Bi₂LaO₄Br in No. 123 / r2SCAN / compression modulus 67 GPa
Ni₂Te₃O₈ in No. 15 / r2SCAN+U / compression modulus 57 GPa